GeSi₂C₃ in P6₃mc, No. 186
functional: SCAN
effective mass of electrons: 0.45 m_e

InGa₂AlAs₂P₂ in Pm, No. 6, superlattice with 1/1 periodicity
functional: r2SCAN
effective mass of electrons: 0.12 m_e

potassium lithium telluride (KLiTe) in P4/nmm, No. 129
functional: PBEsol
effective mass of electrons: 0.24 m_e

hexagonal Lu₂O₃
functional: PBE
effective mass of electrons: 0.39 m_e

zinc tin oxide (ZnSnO₂) in P4mm, No. 99, superlattice with 1/1 periodicity
functional: PBE+D3(BJ)
remark: doubtful
effective mass of electrons: 0.32 m_e

LiSbSe₂ in Pmmn, No. 59
functional: revTPSS
remark: doubtful: the gap is so narrow that the bands may be inverted
effective mass of electrons: 0.05 m_e

Al3PSb2 in Imm2
functional: PBE+D3(BJ)
effective mass of electrons: 0.37 m_e

TiSiO₄ in Cmmm, No. 65
functional: PBEsol
effective mass of electrons: 0.80 m_e